Computed values

| Formula | Space group | Theory | Cell efficiency in sunlight [%] | Fill factor in sunlight [%] | Short-circuit current per watt in sunlight [mA/W] | Open-circuit voltage in sunlight [V] |
|---|---|---|---|---|---|---|
| PbP2S6 | R3 | a photovoltaic cell's simulation (drift-diffusion, with HSE06's gap and AMSET on r²SCAN's bands) | 7.59 | 64 | 347 | 0.34 |
| CuAlGeSe4 | I-4 | a photovoltaic cell's simulation (drift-diffusion, with HSE06's gap and AMSET on r²SCAN's bands) | 12.55 | 84 | 121 | 1.23 |
| triclinic ordered GeSe0.75S0.25 | P-1, #2 | a photovoltaic cell's simulation (drift-diffusion, with HSE06's gap and AMSET on r²SCAN's bands) | 12.3 | 75 | 231 | 0.71 |